DFT results

GeSeS in P1̄, no. 2 was studied in DD-RSH-CAM with spin-orbit coupling, where its calculated bandgap energy equals 3.06 eV. Within r²SCAN+rVV10, against HSE06's band edges, H in an interstitial position (Hᵢ) in lead sulfide in Cmcm, no. 63 is found to have a donor ionization energy ΔE_D from the conduction band edge of 0.13 eV, an acceptor ionization energy of 1.48 eV, a distance of the deepest charge transition level from the closer band edge of 0.13 eV and a formation energy of H_i⁺ at the VBM of 0.38 eV.